Simulation summary

When Ra(BF4)Cl (Pmn21) is calculated with r²SCAN, the Vzz(Ra) is -6.06 ×10²¹ V/m², the ηQ(Ra) is 0.67, the Vzz(B) is -0.18 ×10²¹ V/m², the ηQ(B) is 0.54, the absolute value of eQV_zz/h at the boron nucleus is 0.176 MHz and the highest ν_NQR(B) is 0.092 MHz.
When W5Sb4 (I4/m) is calculated with r²SCAN, the Vzz(Sb) is -18.8 ×10²¹ V/m², the ηQ(Sb) is 0.76, the absolute value of eQV_zz/h at the antimony nucleus is 246 MHz and the highest ν_NQR(Sb) is 67.8 MHz.